Computed values

RbNbO(AsO4)Cl [P4/nmm] was studied in r²SCAN+rVV10, where its average volume per atom equals 19 A^3/atom.

orthorhombic RuB2 was studied in DFT (PBEsol), where its ΔEf equals -0.3 eV atom⁻¹.

a (11-20)-oriented Ta3Mo2 surface [R-3m, #166] was studied in DFT (r2SCAN), where its work function Φ equals 4.7 eV.

Within DFT (r2SCAN), Y4ThN5 [I4/m, #87] is found to have a shear modulus of 114 GPa and a Young's modulus of 280 GPa.